PET-OMat-S+D3(BJ) (machine-learned potential) gives BePbS4Zn2 (P3m1, #156) (remark: without LO-TO splitting) a highest optical phonon frequency at Γ of 509 cm⁻¹.
PET-OMat-S (machine-learned potential) predicts that CoRh (P-3m1, #164) (remark: without LO-TO splitting) has a highest optical phonon frequency at Γ of 279 cm⁻¹.
PET-OMat-S (machine-learned potential) predicts that AgCo3Ru3 (I4mm, #107) (remark: without LO-TO splitting) has a highest optical phonon frequency at Γ of 240 cm⁻¹.
PBEsol gives BeHgS5Zn3 (Imm2, #44) (remark: without LO-TO splitting) a highest optical phonon frequency at Γ of 545 cm⁻¹.